Q: What does r2SCAN give for Ti4Cd3ZnB7 (P-3m1, No. 164)?
A: The equilibrium crystal shape (ECS) elongation is 1, the equilibrium crystal shape (ECS) flatness is 8.7, the largest {hkl} Wulff area fraction is 82 % and the surface energy weighted by Wulff facet area fractions is 0.68 J m⁻².

Q: What does r²SCAN+rVV10 give for Cd3Sn2TeI4Br4 (P-3m1, No. 164)?
A: The E_f is -0.72 eV/atom.

Q: What does r2SCAN give for NaBaZrSbO6 (P4_2/mmc, No. 131)?
A: The E_f is -2.68 eV/atom.

Task: estimate the r2SCAN result for Sr2CrWO8 (I-4, No. 82).
Answer: average volume per atom 14.3 Å3/atom

Task: estimate the r2SCAN result for Y6Nb21C26 (Fm-3m, No. 225).
Answer: net magnetic moment μ 0.00 μB/atom

Q: What does DD-RSH-CAM with spin-orbit coupling give for Te17Se12 (P1, No. 1)?
A: The theoretical band gap is 0.90 eV.

Task: estimate the r2SCAN result for MgCdO2 (R-3m, No. 166).
Answer: E_f -2.06 eV/atom

Task: estimate the r2SCAN result for Cu29Be3Ge4 (C2/m, No. 12).
Answer: G 51 GPa and Young modulus 137 GPa

Q: What does the Wannier-Mott model (on r²SCAN's masses and permittivity) give for LiSi2P3 (Cmc2_1, No. 36) (remark: by the Wannier-Mott model)?
A: The theoretical exciton binding energy E_b accounted for in the optical band gap is 0.04 eV.

Task: estimate the r2SCAN result for Re2B3 (P6_3/mmc, No. 194).
Answer: G 271 GPa and Young modulus 650 GPa

Task: estimate the r2SCAN result for Tl4Nb2S11(10-1) (C2, No. 5).
Answer: specific surface energy 0.12 J m⁻²

Task: estimate the r2SCAN result for Zn11VO12(11-20) (R3, No. 146).
Answer: r2SCAN E_ads(NH3, molecular) -1.42 eV

Task: estimate the r2SCAN result for Li29Zn2O(CN2)15(NH2) (Cm, No. 8).
Answer: E_compound − E_competing phases 32 meV/atom

Q: What does r2SCAN give for CsPt2Si2 (Fmmm)?
A: The net magnetic moment μ is 0.00 μB/atom.

Q: What does r2SCAN give for Mg3Ni3Al2(21-31) (R-3m, No. 166) (spin polarisation off)?
A: The specific surface energy is 1.56 J m⁻².

Q: What does r²SCAN+U give for Ra2NiPtO6 (P-3m1)?
A: The average volume per atom is 15.1 Å3/atom.

Task: estimate the r²SCAN, with faces that a learned potential relaxed and DFT didn't result for Hf2Te (P63/mmc) (face: (0 0 1)).
Answer: formation energy of a 5 nm nanoparticle from MLIP-relaxed slabs (no DFT relaxation) -0.226 eV/atom

Task: estimate the r2SCAN result for MnSiTe3 (P-31c, No. 163).
Answer: highest magnetic moment on any atom 4.31 Bohr magnetons, spontaneous magnetization 0.32 T, magnitude of the spin polarization at the Fermi level 93 % and energy of the lowest non-ferromagnetic order relative to the ferromagnetic state 74 meV per magnetic atom

Task: estimate the r2SCAN result for Ti28Au12Si2C21 (P-1, No. 2).
Answer: incompressibility 176 GPa

Task: estimate the r2SCAN result for Bi4O9 (R-3m).
Answer: incompressibility 89 GPa

Q: What does r2SCAN give for ZnSn3O7 (P-1)?
A: The net magnetic moment μ is 0.00 μB/atom.

Q: What does r2SCAN give for Ti2Si2AsTe (P4mm)?
A: The mass density is 5.74 g/cm3, the E_compound − E_competing phases is 52 meV/atom, the cohesive energy is 4.62 eV/atom and the DOS(E_F) is 0.35 per eV per atom.

Q: What does r²SCAN+U give for CuO (P4_2/m, No. 84)?
A: The incompressibility is 179 GPa.

Task: estimate the r²SCAN+rVV10 result for Rb3BiSe3 (R3m, No. 160).
Answer: G 7 GPa and Young modulus 18 GPa